Calculated properties

Within r2SCAN, harmonic, Y2O2Te [No. 139] is found to have a lowest optical phonon at Γ (negative if imaginary) by r2SCAN of 66 cm⁻¹, a highest phonon at Γ without the LO shift by r2SCAN of 516 cm⁻¹, a lowest phonon among the waves that double the cell (negative if imaginary) by r2SCAN of -37 cm⁻¹, a most imaginary phonon (negative, or 0 if there is none) by r2SCAN of -37 cm⁻¹ and a top of the phonon spectrum by r2SCAN of 594 cm⁻¹.